{"formula": "CdGa2SnSb4", "sg": "I-4, No. 82", "xc": "r2SCAN+rVV10, with independent particles", "film extinction coefficient at 365 nm": 2.69, "thin-film refractive index (n) at λ = 365 nm": 3.71}
{"formula": "NbBO4", "sg": "I41/amd, No. 141", "xc": "r2SCAN with the gap of HSE06, with independent particles", "film extinction coefficient at 365 nm": 0.00, "thin-film refractive index (n) at λ = 365 nm": 2.41}
{"formula": "ZrB12", "sg": "Fm-3m", "xc": "r2SCAN, with independent particles", "film extinction coefficient at 365 nm": 1.71, "thin-film refractive index (n) at λ = 365 nm": 2.82}
{"formula": "Hf2SnO2", "sg": "I4/mmm", "xc": "r2SCAN, with independent particles", "film extinction coefficient at 365 nm": 2.10, "thin-film refractive index (n) at λ = 365 nm": 3.14}
{"formula": "Y3InAs4", "sg": "Pm-3m, No. 221", "xc": "r2SCAN, with independent particles", "film extinction coefficient at 365 nm": 2.23, "thin-film refractive index (n) at λ = 365 nm": 2.97}
{"formula": "Re8CuAl5", "sg": "P4mm, No. 99", "xc": "r2SCAN, with independent particles", "film extinction coefficient at 365 nm": 3.08, "thin-film refractive index (n) at λ = 365 nm": 4.28}
{"formula": "Sr2AuSi3", "sg": "Fmmm, No. 69", "xc": "r2SCAN, with independent particles", "film extinction coefficient at 365 nm": 2.26, "thin-film refractive index (n) at λ = 365 nm": 2.91}
{"formula": "ordered CdTe0.75Se0.25", "sg": "Pmm2, No. 25", "xc": "r2SCAN+rVV10 with the gap of HSE06, with independent particles", "film extinction coefficient at 365 nm": 0.84, "thin-film refractive index (n) at λ = 365 nm": 3.26}
{"formula": "ScIr3B", "sg": "Pbam", "xc": "r2SCAN, with independent particles", "film extinction coefficient at 365 nm": 3.19, "thin-film refractive index (n) at λ = 365 nm": 2.93}
{"formula": "MnB4", "sg": "Pnnm", "xc": "r2SCAN, with independent particles", "film extinction coefficient at 365 nm": 2.22, "thin-film refractive index (n) at λ = 365 nm": 3.48}
{"formula": "half-Heusler HfRhBi", "xc": "r2SCAN+rVV10 with the gap of HSE06, with independent particles", "film extinction coefficient at 365 nm": 2.63, "thin-film refractive index (n) at λ = 365 nm": 4.11}
{"formula": "Ga8As7N", "sg": "F-43m, No. 216", "xc": "r2SCAN, with independent particles", "film extinction coefficient at 365 nm": 1.28, "thin-film refractive index (n) at λ = 365 nm": 3.91}
{"formula": "cobalt diarsenide", "sg": "P21/c, No. 14", "xc": "r2SCAN with the gap of HSE06, with independent particles", "film extinction coefficient at 365 nm": 3.63, "thin-film refractive index (n) at λ = 365 nm": 4.10}
{"formula": "LiCuO2", "sg": "C2/m, No. 12", "xc": "r2SCAN+U with the gap of HSE06, with independent particles", "film extinction coefficient at 365 nm": 0.49, "thin-film refractive index (n) at λ = 365 nm": 3.11}
{"formula": "rhodium vanadate", "sg": "P21212, No. 18", "xc": "r2SCAN+U with the gap of HSE06, with independent particles", "film extinction coefficient at 365 nm": 1.62, "thin-film refractive index (n) at λ = 365 nm": 2.50}
{"formula": "ZrRuRhAl", "sg": "F-43m, No. 216", "xc": "r2SCAN, with independent particles", "film extinction coefficient at 365 nm": 2.50, "thin-film refractive index (n) at λ = 365 nm": 4.03}